Simulation summary

compound; symmetry; case; functional; remark; result
monoclinic InGeTe3; P21/m; -; HSE06; -; DOS near E_F (about ±0.2 eV) 0.263 states/eV per atom
monoclinic ScOF(010) slab; -; 10.2 Å film; HSE06; -; ionization potential (IP) 4.66 eV
hexagonal YRh2Zn3; P6/mmm; -; r2SCAN; -; "a-axis length 5.251 Å; lattice constant c 4.144 Å"
monoclinic Sb6S4Te5; C2/m; 2D sheet, 2 layers; LDA; -; electron affinity χ 4.80 eV
Hf3ZrMo4Si4; Pm; -; HSE06; doubtful: it includes the strain energy of another functional's geometry; formation energy per atom -0.78 eV/atom
Nb2Ni; P4/nmm; -; r2SCAN+rVV10; -; cell volume per atom 15.4 Å³ per atom
SnGe5S6; -; 2D sheet; WC; doubtful; electron affinity χ 3.45 eV
monoclinic AgBi2S3Cl(010) slab; P21/m; 6.0 Å film; LDA; -; electron affinity χ 4.52 eV
monoclinic Sr2FeTaO6(010) slab; P21/c; 5.6 Å film; r2SCAN+rVV10; not the ground state; net magnetic moment μ 0.50 μB per atom
rhombohedral Hf2CSe; R3m; -; r2SCAN; -; cell volume per atom 15.8 Å³ per atom
Ca6Pt5Au; Immm; -; PBEsol; -; calculated bandgap 0.00 eV
half-Heusler TiRhSb; F-43m; (110) surface, 8.6 Å film; r2SCAN+D3(BJ)-ATM; -; ionization potential (IP) 4.34 eV
Hg5O4Cl2; Ibam; neutral Hg vacancy (site 3 of 3), 44-atom cell; PBE0-1/3; -; "calculated HOMO-LUMO energy gap ΔE_HL 2.105 eV; total magnetization of the cell 2 μB; maximum local spin moment 0.803 μB"
Fe2CuCo2Pt4; C2/m; -; GAM; doubtful: it includes the strain energy of another functional's geometry; formation energy per atom -0.10 eV/atom
tetragonal Y2CoAl4Ge2; I4/mmm; -; N12; -; calculated bandgap 0.00 eV
tetragonal V5Mo3(110) slab; P4/mmm; 4.3 Å film; PBEsol; -; surface energy σ 2.94 J m⁻²
Nb2CSe2; -; 2D sheet; r2SCAN+SOC; -; electron work function 5.22 eV
orthorhombic Al3PAs2(010) slab; Imm2; 6.0 Å film; r2SCAN; -; "average nearest-neighbour interatomic distance 2.393 Å; distance between the top and bottom atomic planes of the slab 4.389 Å; smallest interatomic separation 2.370 Å"
hexagonal PuCl3; P63/m; -; r2SCAN; doubtful; "DOS near E_F (about ±0.4 eV) 0.781 states/eV per atom; spin polarization near the Fermi level 100 %"
tetragonal ordered Mg0.2Cd0.8Se; I-4; -; HSE06; -; calculated bandgap 1.88 eV
Ti3Ir2Pd; P4/mmm; (110) surface, 8.1 Å film; PBEsol; -; calculated bandgap 0.00 eV
rhombohedral CuCoS2(11-20) slab; R-3m; 11.6 Å film; PBEsol; -; electron affinity χ 5.30 eV
MgPdNiO4; Imma; Pt substituting for Pd, 1 in 4; HSE06; -; ΔE_sub -0.63 eV
trigonal Ga6PAs2Sb3; P3m1; -; PBEsol; -; calculated HOMO-LUMO energy gap ΔE_HL 0.000 eV